Within MACE-MPA-0 (machine-learned potential), TaV2 Laves phase (Fd-3m) (uniaxial strain ∥ [001]: +1%) (remark: without LO-TO splitting) is found to have an ω_max(Γ) of 240 1/cm.